With Monte Carlo on r²SCAN's valleys, we obtain for Ag2Al2Te3Se (C2) (bands: r2scan, direction: fastest, kelvin: 300, field: 100, length: 50) an average electron transit velocity for the first 50 nm traveled in a 100 kV/cm field of 3.19 10⁷ cm/s and a longitudinal electron mobility (∥ E, Monte Carlo) of 1100 cm² V⁻¹ s⁻¹. With ensemble Monte Carlo (on r²SCAN's valleys corrected by HSE06, with an input set by hand), we obtain for CdS4Zn3 (P-43m, #215) (bands: hse06, direction: fastest, kelvin: 300, field: 100, length: 50, screening: 0.078, alpha: 0.55, deformation: 1.5) (remark: with an input chosen by hand) an average electron transit velocity for the first 50 nm traveled in a 100 kV/cm field of 2.04 10⁷ cm/s and a longitudinal electron mobility (∥ E, Monte Carlo) of 440 cm² V⁻¹ s⁻¹.